First-principles data

[r2SCAN] LaNiAl (C2/m): average DOS within approximately ±0.2 eV of the Fermi level = 0.455 states/eV per atom
[PBEsol] tetragonal Ag5Au2 (I4/mmm), -2% biaxial strain in the (100) plane: calculated electronic band gap = 0.00 eV